First-principles data

We ran r²SCAN on the (100) face of epsilon-Ag3Sn (9.6 Å film) (remark: doubtful: it includes the strain energy of another functional's geometry) and found that its surface energy is 0.63 J/m^2.

When a (110) film of CoHf (about 9 Å thick, with Sn for the outermost Hf) is calculated with GGA-PBEsol, the ⟨dNN⟩ is 2.585 angstrom, the thickness excluding van der Waals radii is 6.657 angstrom and the substituent–host nearest-neighbor distance in the film is 2.705 angstrom.